Simulation summary

| Formula | Symmetry | System | Theory | Remark | Result |
|---|---|---|---|---|---|
| Al1 Bi2 Ga1 | P-4m2, tetragonal | +1% uniaxial strain along [001] | DFT-LDA | - | energy relative to the unstrained cell 0.430 meV/atom; uniaxial stress, positive in tension 0.473 GPa |
| zirconium titanate | Cmmm, orthorhombic | +1% biaxial strain in the (001) plane, other dimensions held | DFT (PBEsol) | doubtful: the result may have an error that comes from the set-up or the analysis | mean electron mass 0.97 electron masses |